| compound | symmetry | theory | computed band-gap energy [eV] |
|---|---|---|---|
| hexagonal Ba10V6O25 | P-6, No. 174 | DFT-HSE06 | 3.62 |
| monoclinic Zn2Al2Se5 | P21, No. 4 | DFT-HSE06 | 3.19 |
| monoclinic Nb3Te2Br4 | C2/m, No. 12 | r²SCAN+D4 | 0.00 |
| triclinic KBa6Sr8Gd(O2)16 | P1, No. 1 | DFT-HSE06 | 4.80 |